According to SOGGA, ordered PbSn2Zn0.5Cd0.5Te4 (Fmmm, No. 69) has an energy of formation of -0.27 eV per atom.
According to r2SCAN, Ta3NbN4 (Imm2) (+1% biaxial strain in the (010) plane) has a longest distance from Nb to its first shell of neighbours of 2.254 Å and a strain normal to the (010) plane of -0.340 %.
According to r2SCAN, YCr2Si2 (I4/mmm, No. 139) (+2% equibiaxial strain in (001), other strain components zero) has a density of states within about 0.2 eV of the Fermi level of 0.421 states/eV per atom and a largest spin moment on one atom of 2.701 μB.
According to optB88-vdW, MoCu3 (Pmmn, No. 59) has a density of states within about 0.2 eV of the Fermi level of 0.867 states/eV per atom.